Calculated properties

RhPdIn2 (space group P4/mmm), P4/mmm order with 67% unlike pairs by PBEsol -> formation energy per atom -0.46 eV/atom
NbSn₃S₅Se₃ (space group Cm) by LDA -> density of states within about 0.4 eV of the Fermi energy 0.324 states/eV per atom